Q: What does r²SCAN give for Rh2AgSi in P4/mmm?
A: The electrons per atom (filled shells, Rh 4d) is 8.5, the band centre from the Fermi level (filled shells, Rh 4d) is -2.76 eV, the electrons per atom (filled shells, Ag 4d) is 9.8, the band centre from the Fermi level (filled shells, Ag 4d) is -4.42 eV, the electrons per atom (filled shells, Si 3p) is 2.6 and the band centre from the Fermi level (filled shells, Si 3p) is -5.09 eV.

Q: What does r²SCAN give for monoclinic B3 Pu1 W1 in P21/m, No. 11?
A: The electrons per atom (filled shells, B 2p) is 2.4 and the band centre from the Fermi level (filled shells, B 2p) is -4.87 eV.

Task: estimate the r2SCAN+rVV10 result for triclinic C38H30Ge2O2Pt in P-1, No. 2.
Answer: electrons per atom (filled shells, H 1s) 0.7, band centre from the valence band top (filled shells, H 1s) -5.88 eV, electrons per atom (filled shells, C 2p) 2.9, band centre from the valence band top (filled shells, C 2p) -4.68 eV, electrons per atom (filled shells, O 2p) 4.3 and band centre from the valence band top (filled shells, O 2p) -7.23 eV

Task: estimate the r²SCAN result for tetragonal C1 K1 O1 in I4/mmm, No. 139.
Answer: electrons per atom (filled shells, K 3p) 6.0, band centre from the valence band top (filled shells, K 3p) -13.75 eV, electrons per atom (filled shells, C 2p) 2.5, band centre from the valence band top (filled shells, C 2p) -3.88 eV, electrons per atom (filled shells, O 2p) 4.8 and band centre from the valence band top (filled shells, O 2p) -4.79 eV